Simulation summary

Q: What does r2SCAN give for a CrAl$_7$(110) slab in Fm$\bar{3}$m, no. 225?
A: The vacuum work function is 4.06 eV.

Q: What does r2SCAN+rVV10 give for a EuZn$_2$Sn$_2$(103) slab in P4/nmm, no. 129?
A: The vacuum work function is 4.12 eV.

Q: What does r2SCAN give for a Sr$_3$Pd$_2$P$_3$(041) slab in Cmcm, no. 63?
A: The vacuum work function is 3.04 eV.

Q: What does r2SCAN give for a Hf$_2$TiN$_2$(101) slab in C2/m, no. 12?
A: The vacuum work function is 2.62 eV.

Q: What does r2SCAN give for a Pd$_5$InAs(112) slab in P4/mmm, no. 123?
A: The vacuum work function is 4.73 eV.

Q: What does r2SCAN give for a ZrTi$_2$Bi(001) slab in Cmcm, no. 63?
A: The vacuum work function is 3.80 eV.

Task: estimate the r2SCAN result for the (114) surface of D023 MnPd3 in I4/mmm.
Answer: vacuum work function 4.76 eV

Q: What does r2SCAN+rVV10 give for the (001) surface of Sc2Pt9Sb in P4/mmm?
A: The vacuum work function is 4.46 eV.

Task: estimate the r2SCAN result for the (116) surface of Ti4WIr3 in I4/mmm.
Answer: vacuum work function 4.25 eV

Q: What does PBEsol give for an Ir$_2$Si(013) slab in Pnma, no. 62?
A: The vacuum work function is 5.28 eV.

Q: What does r2SCAN give for a ZrNiIr(001) slab in Imma, no. 74 (no spin)?
A: The vacuum work function is 4.10 eV.

Task: estimate the r2SCAN result for a B2 CoBe(110) slab.
Answer: vacuum work function 4.91 eV